DFT-r2SCAN gives La2UO6 [Immm] an energy above hull (E_hull) of 0.0 meV atom⁻¹, a cohesive energy Ec of 7.05 eV/atom, a density of 7.98 g/cm^3 and a SOC-corrected formation energy of -3.698 eV/atom.
r2SCAN+SOC gives ThSe2 [Pnma] an energy separation between the VBM and the split-off band of 0.68 eV, a SOC-induced valence-band spin splitting of 0.00 meV, an α (VB spin splitting) of 0.00 eV Å, a conduction band spin-splitting energy of 0.00 meV and a linear spin-splitting coefficient of the conduction band of 0.00 eV Å.
DFT-r2SCAN predicts that FeCo3Ir [C2/m] has a number of 3d electrons per iron atom in filled states of 6.6, an occupied Fe 3d band centre relative to EF of -3.07 eV, a number of 3d electrons per cobalt atom in filled states of 7.7, an occupied Co 3d band centre relative to EF of -2.86 eV, a number of 5d electrons per iridium atom in filled states of 8.1 and an occupied Ir 5d band centre relative to EF of -3.47 eV.
DFT-r2SCAN gives ZrOSe [P213] a bulk modulus divided by modulus of rigidity of 2.43, a P-wave velocity VP of 5.78 km/s, a sound velocity vT (shear mode) of 2.98 km/s, an average elastic wave velocity vm of 3.34 km/s, a Debye temperature TD of 389 K and a minimum lattice contribution to the thermal conductivity of 1.0 W/(m·K).
r2SCAN+rVV10 gives C16H8F4N2S2 [P21/c] an average electron effective mass of 4.90 m_0.
r2SCAN+rVV10 gives ordered Ba3PI1.5Br0.5 [C2/m] a product of resistivity and electron mean free path along the least favourable axis of 38.8 ×10⁻¹⁶ Ω m².
DFT-r2SCAN gives Pd5Pt2Al [Pbam] an interband ε2 at 0.5 eV of 126, an interband ε2 at 0.75 eV of 87, an interband ε2 at 1 eV of 59, an interband ε2 at 1.25 eV of 41, an interband ε2 at 1.5 eV of 30 and an interband ε2 at 2 eV of 20.
DFT-r2SCAN gives La12Y3Sc [P4/mmm] an average Bader charge of La of 0.01 e, an average Bader charge of Y of 0.03 e and an average Bader charge of Sc of -0.22 e.
DFT-r2SCAN gives Mg2Rh3O8 [C2/m] a net spin moment of 0.0 μ_B/atom.
DFT-r2SCAN gives hexagonal nickel monotelluride (remark: metallic, and in good metals electrons carry most of the heat) a bulk modulus divided by modulus of rigidity of 1.55, a P-wave velocity VP of 3.45 km/s, a sound velocity vT (shear mode) of 2.03 km/s, an average elastic wave velocity vm of 2.25 km/s, a Debye temperature TD of 254 K and a minimum lattice contribution to the thermal conductivity of 0.60 W/(m·K).
r2SCAN+rVV10 predicts that C6H8N2O2S [P-1] has a density of states effective mass for electrons of 3.4 m_0, an effective density of states in the conduction band at 300 K of 1.6e+20 cm^-3, an energy offset of the second conduction band from the first of 0.36 eV, a hole effective mass of 27 m_0, a density of states effective mass of holes of 20 m_0 and an effective density of states in the valence band at 300 K of 2.2e+21 cm^-3.
r2SCAN+rVV10 predicts that C5H8N6OS2 [P-1] has an average electron effective mass of 7.80 m_0.
DFT-r2SCAN gives LiTlNpS3 [Cmcm] a maximum spin moment within an atomic sphere of 2.94 Bohr magnetons and an altermagnetic stabilisation energy, min E_other − min EAM of -1.3 meV per magnetic atom.
DFT-r2SCAN gives Ti8MoSi2 [C2/m] a Fermi-level DOS projected onto Ti 3d orbitals (per eV per Ti atom) of 0.90, a Fermi-level DOS projected onto Mo 4d orbitals (per eV per Mo atom) of 0.75 and a Fermi-level DOS projected onto Si 3p orbitals (per eV per Si atom) of 0.15.
DFT-r2SCAN predicts that ordered SrIn0.5Al1.5 [Cm] has a mean atomic volume of 26 A^3/atom.
DFT-r2SCAN predicts that C15 Laves phase CeMg2 has a maximum spin moment within an atomic sphere of 1.18 Bohr magnetons.